compound; system; functional; remark; result
silicon-rich hydrogenated amorphous silicon nitride (SiN:H) with 13% H (modelled as Si52N56H16); reaction Si-N + NH3 → Si-NH2 + H-N of one molecule with one Si-N bond, at one 1.83 Å bond picked for a low product, with the attacked Si bonded to 3 N and 1 Si, and the leaving N to 3 Si at angles of 114° and 125° to the bond, with the molecule beside it, before it reacts; r²SCAN+rVV10; the glass is a bond-switching model; "distance of the departing nitrogen atom from the attacked silicon atom 1.95 angstrom; internuclear distance r between the attacked silicon and the nitrogen of the attacking molecule 1.98 angstrom; N–H distance (N from the molecule, H the transferred atom) 1.03 angstrom; distance between the leaving N and the transferred H 3.03 angstrom"
Si3N4 (amorphous); reaction Si-N + NH3 → Si-NH2 + H-N of one molecule with one Si-N bond, at one 1.84 Å bond picked as typical, with the attacked Si bonded to 4 N, and the leaving N to 3 Si at angles of 102° and 118° to the bond, with the molecule beside it, before it reacts; r²SCAN+rVV10; "a learned potential made the glass; other bonds change too; the molecule is no longer intact at the start"; "distance of the departing nitrogen atom from the attacked silicon atom 3.18 angstrom; internuclear distance r between the attacked silicon and the nitrogen of the attacking molecule 1.78 angstrom; N–H distance (N from the molecule, H the transferred atom) 1.04 angstrom; distance between the leaving N and the transferred H 2.59 angstrom"
amorphous SiOCN containing 11 atomic percent hydrogen (modeled as Si40O40N18C10H14); reaction Si-N + H2O → Si-OH + H-N of one molecule with one Si-N bond, at one 1.73 Å bond picked as typical, with the attacked Si bonded to 2 O, 1 N and 1 C, and the leaving N to 3 Si at angles of 116° and 118° to the bond, in the product; r²SCAN+rVV10; "the glass is a bond-switching model; the attacked bond doesn't fully break"; "distance of the departing nitrogen atom from the attacked silicon atom 2.00 angstrom; internuclear distance r between the attacked silicon and the oxygen of the attacking molecule 1.72 angstrom; O–H distance (O from the molecule, H the transferred atom) 3.44 angstrom; distance between the leaving N and the transferred H 1.03 angstrom"